Ba2BiTaO6 (C2/m), +0.75% uniaxial strain along [001]; DFT-r2SCAN; strong-absorption edge at α = 10 × 10⁴ cm⁻¹ 3.645 eV; reflectivity at 589 nm 16.73 %; refractive index at a wavelength of 589 nm 2.385; extinction coefficient k at 589 nm 0.000; refractive index at a wavelength of 193 nm 1.892; extinction coefficient k at 193 nm 1.520
PdTeO3 (P21/m); DFT-r2SCAN; strong-absorption edge at α = 10 × 10⁴ cm⁻¹ 2.075 eV; reflectivity at 589 nm 25.25 %; refractive index at a wavelength of 589 nm 2.920; extinction coefficient k at 589 nm 0.510; refractive index at a wavelength of 193 nm 1.937; extinction coefficient k at 193 nm 1.331
Rb3SF (Pm-3m); DFT-r2SCAN; strong-absorption edge at α = 10 × 10⁴ cm⁻¹ 3.835 eV; reflectivity at 589 nm 9.765 %; refractive index at a wavelength of 589 nm 1.909; extinction coefficient k at 589 nm 0.000; refractive index at a wavelength of 193 nm 1.116; extinction coefficient k at 193 nm 0.699
α-PbO2-type SnO2 (Pbcn), -1.2% uniaxial strain along [001]; DFT-HSE06; strong-absorption edge at α = 10 × 10⁴ cm⁻¹ 5.190 eV; reflectivity at 589 nm 9.664 %; refractive index at a wavelength of 589 nm 1.902; extinction coefficient k at 589 nm 0.000; refractive index at a wavelength of 193 nm 2.138; extinction coefficient k at 193 nm 0.300; vs expt.: unstrained SnO2 (cassiterite, P42/mnm): refractive index 2.045 (single crystal, at 589 nm, mean of principal indices)
monoclinic copper(III) fluoride (C2/m), under +1.5% shear between [010] and [001]; rev-vdW-DF2; strong-absorption edge at α = 10 × 10⁴ cm⁻¹ 1.637 eV; reflectivity at 589 nm 23.71 %; refractive index at a wavelength of 589 nm 2.601; extinction coefficient k at 589 nm 0.818; refractive index at a wavelength of 193 nm 1.045; extinction coefficient k at 193 nm 0.000
monoclinic MgPbSnTe3 (C2); M11; strong-absorption edge at α = 10 × 10⁴ cm⁻¹ 5.452 eV; reflectivity at 589 nm 24.39 %; refractive index at a wavelength of 589 nm 2.951; extinction coefficient k at 589 nm 0.000; refractive index at a wavelength of 193 nm 5.445; extinction coefficient k at 193 nm 2.624
orthorhombic Ca4F4STe (Cmmm); DFT-PBEsol; strong-absorption edge at α = 10 × 10⁴ cm⁻¹ 3.117 eV; reflectivity at 589 nm 16.90 %; refractive index at a wavelength of 589 nm 2.396; extinction coefficient k at 589 nm 0.000; refractive index at a wavelength of 193 nm 1.486; extinction coefficient k at 193 nm 1.549
SeOCl2 (P21/m), at 1 GPa; r2SCAN+D3(BJ); strong-absorption edge at α = 10 × 10⁴ cm⁻¹ 3.565 eV; reflectivity at 589 nm 14.83 %; refractive index at a wavelength of 589 nm 2.252; extinction coefficient k at 589 nm 0.000; refractive index at a wavelength of 193 nm 1.245; extinction coefficient k at 193 nm 0.587
orthorhombic AlAs3Ga4P2 (Imm2); HSE12s; strong-absorption edge at α = 10 × 10⁴ cm⁻¹ 2.882 eV; reflectivity at 589 nm 29.66 %; refractive index at a wavelength of 589 nm 3.392; refractive index at a wavelength of 193 nm 1.881; extinction coefficient k at 193 nm 2.881
Pb2Cd3SnS6 (P3m1), on the lattice of Pb2Cd3SnSe6; DFT-r2SCAN (remark: doubtful: a control may not isolate what it is meant to, or may not be quite as described); strong-absorption edge at α = 10 × 10⁴ cm⁻¹ 1.906 eV; reflectivity at 589 nm 36.46 %; refractive index at a wavelength of 589 nm 3.883; extinction coefficient k at 589 nm 0.774; refractive index at a wavelength of 193 nm 1.322; extinction coefficient k at 193 nm 1.619
rhombohedral Cl6PtRa (R-3m), +1.5% isotropic strain within the (0001) plane; DFT-PBEsol; strong-absorption edge at α = 10 × 10⁴ cm⁻¹ 2.318 eV; reflectivity at 589 nm 23.16 %; refractive index at a wavelength of 589 nm 2.838; extinction coefficient k at 589 nm 0.212; refractive index at a wavelength of 193 nm 1.865; extinction coefficient k at 193 nm 0.336
MgSnS2 (P4/nmm); SOGGA (remark: doubtful); strong-absorption edge at α = 10 × 10⁴ cm⁻¹ 1.377 eV; extinction coefficient k at 589 nm 1.050
orthorhombic AlBGa4N8Y2 (Amm2); DFT-PBEsol; strong-absorption edge at α = 10 × 10⁴ cm⁻¹ 2.740 eV; reflectivity at 589 nm 24.45 %; refractive index at a wavelength of 589 nm 2.942; extinction coefficient k at 589 nm 0.194; refractive index at a wavelength of 193 nm 2.245; extinction coefficient k at 193 nm 1.764
YLuN2 (P-3m1); DFT-HSE06; strong-absorption edge at α = 10 × 10⁴ cm⁻¹ 1.794 eV; reflectivity at 589 nm 29.37 %; refractive index at a wavelength of 589 nm 2.987; refractive index at a wavelength of 193 nm 2.459; extinction coefficient k at 193 nm 0.946
orthorhombic BBrH5P (Cmc21); HSE06+D3; strong-absorption edge at α = 10 × 10⁴ cm⁻¹ 6.416 eV; reflectivity at 589 nm 6.440 %; refractive index at a wavelength of 589 nm 1.680; extinction coefficient k at 589 nm 0.000; refractive index at a wavelength of 193 nm 2.260; extinction coefficient k at 193 nm 0.149
rhombohedral AuO3V (R-3); r2SCANh; strong-absorption edge at α = 10 × 10⁴ cm⁻¹ 2.059 eV; reflectivity at 589 nm 37.54 %; refractive index at a wavelength of 589 nm 4.078; extinction coefficient k at 589 nm 0.577; refractive index at a wavelength of 193 nm 1.507; extinction coefficient k at 193 nm 1.423